compound	space group	case	theory	remark	result
InAuS3	Cc, no. 9	-	GGA-PBEsol	-	volume 23 Å3/atom
ZrO2 (100) surface	P42/nmc, no. 137	10.8 Å film	HSE06@PBE	-	VBM depth below vacuum 7.0 eV
TaSe2	P63/mmc, no. 194	sheet, 3 layers	PBE+D3(BJ)	-	cleavage energy E_cl 0.6 J/m^2
In4PAs2Sb	Pm, no. 6	Sb_i^0 center, 32-atom cell, from the pure elements	PBE+D3	doubtful: it includes the strain energy of another functional's geometry	defect formation enthalpy ΔH_f 2.8 eV